Mo(110)/double-layer graphene coincidence interface containing Zr, lowest-energy site, 1 solute per 1.12 nm², 16:22 surface-cell match, 6.2° rotation, graphene strained -0.1% and -2.6% by r²SCAN+rVV10 (remark: an idealized interface, with no sites tried inside the graphene) → minimum Zr-C distance from the solute 2.52 Å, minimum Zr-Mo distance from the solute 2.84 Å, Bader charge of the zirconium solute 1.33 e, local magnetic moment of the Zr solute from Hirshfeld analysis 0.00 μ_B, site volume of the Zr solute from Voronoi tessellation 16.7 Å3